First-principles data

ordered Zn<sub>0.4</sub>Cd<sub>0.6</sub>Se<sub>0.1</sub>S<sub>0.1</sub>Te<sub>0.8</sub> in P1, -1% (001) biaxial strain; r²SCAN; harmonic average of the effective mass of holes over crystal directions 0.233 m_0; E<sub>strained</sub> − E<sub>unstrained</sub> 1.413 meV/atom; average in-plane normal stress (+ tensile, − compressive) -0.655 GPa
SiP<sub>2</sub>O<sub>6</sub>F<sub>2</sub> in P-3; LDA (remark: doubtful); harmonic average of the effective mass of holes over crystal directions 2.683 m_0
LuScGe2O7 in C2; PBEsol (remark: doubtful); harmonic average of the effective mass of holes over crystal directions 2.415 m_0
C<sub>18</sub>H<sub>10</sub>Cl<sub>2</sub>O<sub>2</sub>Te<sub>2</sub> in P2<sub>1</sub>/c; r²SCAN+D4; harmonic average of the effective mass of holes over crystal directions 3.017 m_0
ordered Cs<sub>0.5</sub>Li<sub>1.5</sub>S in P-4m2; optB88-vdW; harmonic average of the effective mass of holes over crystal directions 1.258 m_0
monoclinic magnesium tungstate, ε_[100] = +0.75%, uniaxial; PBEsol (remark: doubtful); harmonic average of the effective mass of holes over crystal directions 2.413 m_0
C<sub>2</sub>H<sub>3</sub>AgClN in P2<sub>1</sub>/m, external pressure of 4.5 GPa; r²SCAN+D3(BJ) (remark: doubtful); harmonic average of the effective mass of holes over crystal directions 1.706 m_0
C<sub>3</sub>H<sub>9</sub>ClSi in P2<sub>1</sub>/m, external pressure of 2 GPa; LDA (remark: doubtful); harmonic average of the effective mass of holes over crystal directions 1.587 m_0
Cs<sub>2</sub>N<sub>3</sub>I in P4/mbm; HSE06 (remark: doubtful); harmonic average of the effective mass of holes over crystal directions 1.302 m_0
FeTeCl<sub>7</sub> in P1, external pressure of 4 GPa; LDA (remark: doubtful); harmonic average of the effective mass of holes over crystal directions 3.233 m_0
2H-zinc selenide, ε_[1-100] = -0.75%, uniaxial; MGGAC; harmonic average of the effective mass of holes over crystal directions 0.443 m_0 [experimental value: unstrained ZnSe (zincblende, F-43m): hole mass 0.6 m_e (300 K)]
AgGaTeS in I2<sub>1</sub>2<sub>1</sub>2<sub>1</sub>; PBEsol (remark: doubtful); harmonic average of the effective mass of holes over crystal directions 0.169 m_0
SrCaSnPbTe<sub>4</sub> in P2/m, +3% uniaxial deformation along [010], cell otherwise fixed; PBEsol; harmonic average of the effective mass of holes over crystal directions 0.284 m_0; E<sub>strained</sub> − E<sub>unstrained</sub> 6.043 meV/atom; longitudinal stress in uniaxial tension (+) or compression (−) 1.916 GPa
Pb<sub>3</sub>Ti<sub>2</sub>O<sub>5</sub>F<sub>4</sub> in I4/mmm, external pressure of 4 GPa; PBEsol; harmonic average of the effective mass of holes over crystal directions 1.541 m_0
monoclinic benzene (C<sub>6</sub>H<sub>6</sub>), external pressure of 1 GPa; GLLB-SC (remark: doubtful); harmonic average of the effective mass of holes over crystal directions 2.677 m_0
Sr<sub>5</sub>CaO<sub>6</sub> in C2/m; r²SCAN; harmonic average of the effective mass of holes over crystal directions 0.887 m_0
CBrN in P4/nmm; r²SCAN+rVV10; harmonic average of the effective mass of holes over crystal directions 1.928 m_0
CuAlSTe in P1; MS0 (remark: doubtful); harmonic average of the effective mass of holes over crystal directions 0.635 m_0
BeCd<sub>4</sub>S<sub>5</sub> in I-4, +0.75% (001) biaxial strain; r²SCAN; harmonic average of the effective mass of holes over crystal directions 0.504 m_0; E<sub>strained</sub> − E<sub>unstrained</sub> 0.409 meV/atom; average in-plane normal stress (+ tensile, − compressive) 0.477 GPa
CsCl-type CsBr in Pm-3m, -2.4% biaxial strain in the (110) plane; EV93 (remark: doubtful); harmonic average of the effective mass of holes over crystal directions 1.468 m_0
Cu<sub>2</sub>HgSiTe<sub>3</sub>S in Pc; r²SCAN; harmonic average of the effective mass of holes over crystal directions 0.263 m_0
BeCd<sub>3</sub>S<sub>2</sub>Se<sub>2</sub> in R3m, with the lattice vectors of BeZn<sub>3</sub>S<sub>2</sub>Se<sub>2</sub>; PBEsol; harmonic average of the effective mass of holes over crystal directions 0.328 m_0
LiScO2 in R-3m; PBEsol; harmonic average of the effective mass of holes over crystal directions 1.120 m_0
C<sub>14</sub>H<sub>16</sub>Cl<sub>2</sub>N<sub>2</sub>O<sub>6</sub> in P-1, +2.4% (100) biaxial strain; r²SCAN+D4 (remark: doubtful: the result may have an error that comes from the set-up or the analysis); harmonic average of the effective mass of holes over crystal directions 3.928 m_0
C<sub>6</sub>H<sub>5</sub>FN<sub>2</sub> in P-1; r²SCAN+D3(BJ) (remark: doubtful); harmonic average of the effective mass of holes over crystal directions 4.382 m_0
LiGaMn<sub>2</sub>O<sub>6</sub> in R3, ferromagnetic; PBEsol; harmonic average of the effective mass of holes over crystal directions 2.407 m_0; maximum local spin moment 2.746 μB
KMg4PAs2 in P4/mmm, at 4 GPa; r²SCAN (remark: doubtful); harmonic average of the effective mass of holes over crystal directions 0.570 m_0
ordered Sn<sub>0.25</sub>Ge<sub>0.75</sub>O<sub>2</sub> in C2/m, ε_[100] = -2%, uniaxial; GLLB-SC; harmonic average of the effective mass of holes over crystal directions 1.594 m_0
CdMnSe2 in Cm; vdW-DF-cx+U; harmonic average of the effective mass of holes over crystal directions 0.326 m_0; maximum local spin moment 4.569 μB
BiY<sub>2</sub>FeO<sub>6</sub> in R3; r²SCAN+rVV10 (remark: not the ground state); harmonic average of the effective mass of holes over crystal directions 1.693 m_0; maximum local spin moment 4.005 μB
SnAsS3 in C2/m; TPSS; harmonic average of the effective mass of holes over crystal directions 0.676 m_0; median optical transition energy E<sub>med</sub> 3.907 eV
monoclinic Cu2GeS3 in Cc; PBEsol; harmonic average of the effective mass of holes over crystal directions 0.282 m_0